Simulation summary

rhombohedral Li$_2$MnV$_3$O$_8$ (R3) by HSE06 => volume 10.3 Å³/atom
cubic Ti$_4$Zn$_2$O (Fd-3m) by r²SCAN => bulk modulus 151 GPa